First-principles data

a-InZnO (In:Zn = 2:1), In atom (bonded to 5 O at 2.02 to 2.22 Å), quenched sample no. 4, free of defects
functional: HSE06 on r²SCAN geometries
remark: such values missed their lab check, which had only other elements; a learned potential made the glass
¹¹⁵In NQCC (C_Q): -225 MHz